DFT results

formula, symmetry, theory, result
Sc3Al2, P4_2/mnm, DFT-r2SCAN, per-atom electron population of the occupied Sc(3d) states 1.8; Sc 3d-band center vs. E_F (occupied states) -1.14 eV; per-atom electron population of the occupied Al(3p) states 2.6; Al 3p-band center vs. E_F (occupied states) -2.14 eV
buckhornite (Pb2BiAuTe2S3), -, r²SCAN+rVV10, per-atom electron population of the occupied Au(5d) states 9.6; Au 5d-band center vs. E_F (occupied states) -4.89 eV; per-atom electron population of the occupied Te(5s) states 1.9; Te 5s-band center vs. E_F (occupied states) -11.33 eV; per-atom electron population of the occupied Te(5p) states 4.3; Te 5p-band center vs. E_F (occupied states) -2.80 eV
YPdSi2, Cmcm, DFT-r2SCAN, per-atom electron population of the occupied Y(4d) states 2.1; Y 4d-band center vs. E_F (occupied states) -2.68 eV; per-atom electron population of the occupied Pd(4d) states 9.2; Pd 4d-band center vs. E_F (occupied states) -4.60 eV; per-atom electron population of the occupied Si(3p) states 2.9; Si 3p-band center vs. E_F (occupied states) -3.76 eV
In3NpCl7, Cm, r²SCAN+U, per-atom electron population of the occupied In(5s) states 1.9; band center ε_5s − E_VBM of occupied In states -2.05 eV; per-atom electron population of the occupied In(5p) states 0.8; per-atom electron population of the occupied Np(6d) states 2.1; per-atom electron population of the occupied Np(5f) states 3.8; band center ε_5f − E_VBM of occupied Np states -2.01 eV
TaNb3Ru6, P2_1/m, DFT-r2SCAN, per-atom electron population of the occupied Ta(5d) states 3.7; Ta 5d-band center vs. E_F (occupied states) -3.56 eV; per-atom electron population of the occupied Nb(4d) states 4.0; Nb 4d-band center vs. E_F (occupied states) -3.07 eV; per-atom electron population of the occupied Ru(4d) states 7.3; Ru 4d-band center vs. E_F (occupied states) -2.93 eV
PbBiPuO6, P-31c, r²SCAN+U, per-atom electron population of the occupied Pb(6s) states 1.8; band center ε_6s − E_VBM of occupied Pb states -5.35 eV; per-atom electron population of the occupied Pb(6p) states 0.8; band center ε_6p − E_VBM of occupied Pb states -3.09 eV; per-atom electron population of the occupied Bi(6s) states 1.8; band center ε_6s − E_VBM of occupied Bi states -7.57 eV
La3Au2In9, Immm, DFT-r2SCAN, per-atom electron population of the occupied La(5d) states 2.2; La 5d-band center vs. E_F (occupied states) -2.09 eV; per-atom electron population of the occupied La(4f) states 0.1; La 4f-band center vs. E_F (occupied states) -1.54 eV; per-atom electron population of the occupied Au(5d) states 9.6; Au 5d-band center vs. E_F (occupied states) -4.94 eV
Na3Sc3TeSe8, R-3m, r²SCAN+rVV10, per-atom electron population of the occupied Sc(3d) states 1.6; per-atom electron population of the occupied Te(5s) states 2.0; band center ε_5s − E_VBM of occupied Te states -11.16 eV; per-atom electron population of the occupied Te(5p) states 3.1; per-atom electron population of the occupied Se(4p) states 4.8; band center ε_4p − E_VBM of occupied Se states -2.09 eV
La5ScAg6, Immm, DFT-r2SCAN, per-atom electron population of the occupied La(5d) states 2.3; La 5d-band center vs. E_F (occupied states) -1.71 eV; per-atom electron population of the occupied La(4f) states 0.2; La 4f-band center vs. E_F (occupied states) -1.51 eV; per-atom electron population of the occupied Sc(3d) states 1.7; Sc 3d-band center vs. E_F (occupied states) -1.55 eV
HgZnSe2, R3m, r²SCAN+rVV10, per-atom electron population of the occupied Hg(5d) states 10; band center ε_5d − E_VBM of occupied Hg states -6.72 eV; per-atom electron population of the occupied Zn(3d) states 10; band center ε_3d − E_VBM of occupied Zn states -6.91 eV; per-atom electron population of the occupied Se(4p) states 5.1; band center ε_4p − E_VBM of occupied Se states -2.80 eV
HfTi4Mn5, P4/mmm, DFT-r2SCAN, per-atom electron population of the occupied Hf(5d) states 3.3; Hf 5d-band center vs. E_F (occupied states) -2.04 eV; per-atom electron population of the occupied Ti(3d) states 3.0; Ti 3d-band center vs. E_F (occupied states) -1.70 eV; per-atom electron population of the occupied Mn(3d) states 5.8; Mn 3d-band center vs. E_F (occupied states) -2.15 eV
MgRh4CuGa2, P4/mmm, DFT-r2SCAN, per-atom electron population of the occupied Ga(4p) states 2.3; Ga 4p-band center vs. E_F (occupied states) -3.65 eV
Sr(IO3)2·H2O, C2/c, DFT-r2SCAN, per-atom electron population of the occupied H(1s) states 0.4; band center ε_1s − E_VBM of occupied H states -6.52 eV; per-atom electron population of the occupied I(5p) states 2.3; band center ε_5p − E_VBM of occupied I states -4.73 eV; per-atom electron population of the occupied O(2p) states 5.0; band center ε_2p − E_VBM of occupied O states -2.08 eV
Ca3Y3ScSe8, R-3m, r²SCAN+rVV10, per-atom electron population of the occupied Y(4d) states 2.0; per-atom electron population of the occupied Sc(3d) states 1.7; per-atom electron population of the occupied Se(4p) states 4.9; Se 4p-band center vs. E_F (occupied states) -4.38 eV
Tl4Ba3O9, R3, DFT-r2SCAN, per-atom electron population of the occupied O(2p) states 5.1; band center ε_2p − E_VBM of occupied O states -1.70 eV
RbBeUS4, P2_1/m, DFT-r2SCAN, per-atom electron population of the occupied Rb(4p) states 6.0; band center ε_4p − E_VBM of occupied Rb states -10.55 eV; per-atom electron population of the occupied U(6d) states 2.5; per-atom electron population of the occupied U(5f) states 2.8; band center ε_5f − E_VBM of occupied U states -1.19 eV; per-atom electron population of the occupied S(3p) states 4.5
Ti3MoPd, Cmcm, DFT-r2SCAN, per-atom electron population of the occupied Ti(3d) states 2.8; Ti 3d-band center vs. E_F (occupied states) -1.44 eV; per-atom electron population of the occupied Mo(4d) states 5.7; Mo 4d-band center vs. E_F (occupied states) -1.59 eV; per-atom electron population of the occupied Pd(4d) states 9.1; Pd 4d-band center vs. E_F (occupied states) -4.27 eV
Tl6TeO6, R-3, DFT-r2SCAN, per-atom electron population of the occupied Te(5p) states 1.3; band center ε_5p − E_VBM of occupied Te states -5.08 eV; per-atom electron population of the occupied O(2p) states 4.9; band center ε_2p − E_VBM of occupied O states -2.38 eV
Hf2FePtBi2, I-42d, DFT-r2SCAN, per-atom electron population of the occupied Hf(5d) states 3.0; band center ε_5d − E_VBM of occupied Hf states -2.28 eV; per-atom electron population of the occupied Fe(3d) states 7.2; band center ε_3d − E_VBM of occupied Fe states -0.95 eV; per-atom electron population of the occupied Pt(5d) states 8.9; band center ε_5d − E_VBM of occupied Pt states -4.23 eV
L12 Zr3Al, -, DFT-r2SCAN, per-atom electron population of the occupied Zr(4d) states 3.1; Zr 4d-band center vs. E_F (occupied states) -1.54 eV; per-atom electron population of the occupied Al(3p) states 2.4; Al 3p-band center vs. E_F (occupied states) -2.27 eV
half-Heusler YAuSn, -, DFT-r2SCAN, per-atom electron population of the occupied Sn(5p) states 3.2; band center ε_5p − E_VBM of occupied Sn states -2.63 eV
Sc6RuIn3, P2_1/m, DFT-r2SCAN, per-atom electron population of the occupied In(5p) states 2.6; In 5p-band center vs. E_F (occupied states) -2.31 eV
Ni5Cu2Zn4, P-1, DFT-r2SCAN, per-atom electron population of the occupied Ni(3d) states 9.0; Ni 3d-band center vs. E_F (occupied states) -1.64 eV; per-atom electron population of the occupied Cu(3d) states 9.8; Cu 3d-band center vs. E_F (occupied states) -3.23 eV; per-atom electron population of the occupied Zn(3d) states 10; Zn 3d-band center vs. E_F (occupied states) -7.59 eV
wurtzite-stannite Cu2ZnSiSe4, -, DFT-r2SCAN, per-atom electron population of the occupied Cu(3d) states 9.8; band center ε_3d − E_VBM of occupied Cu states -1.91 eV; per-atom electron population of the occupied Zn(3d) states 10; band center ε_3d − E_VBM of occupied Zn states -7.57 eV; per-atom electron population of the occupied Si(3p) states 2.3; per-atom electron population of the occupied Se(4p) states 4.8